Computed values

Crystal, Space group, Method, Result
V6PtSn, Pm-3, r2SCAN meta-GGA, average volume of vanadium atoms by Bader partitioning 11.9 Å³; average volume of platinum atoms by Bader partitioning 23.2 Å³; average volume of tin atoms by Bader partitioning 22.1 Å³
RaCr(PO4)2, C2/m, r²SCAN+U, average volume of radium atoms by Bader partitioning 28.4 Å³; average volume of chromium atoms by Bader partitioning 6.7 Å³; average volume of phosphorus atoms by Bader partitioning 2.8 Å³; average volume of oxygen atoms by Bader partitioning 15.1 Å³
K3CrS4, Fmm2, r²SCAN+rVV10, average volume of potassium atoms by Bader partitioning 21.6 Å³; average volume of chromium atoms by Bader partitioning 10.1 Å³; average volume of sulfur atoms by Bader partitioning 34.9 Å³
YFe3(BO3)4, P3121, r²SCAN+U, average volume of yttrium atoms by Bader partitioning 12.6 Å³; average volume of iron atoms by Bader partitioning 7.6 Å³; average volume of boron atoms by Bader partitioning 1.5 Å³; average volume of oxygen atoms by Bader partitioning 13.1 Å³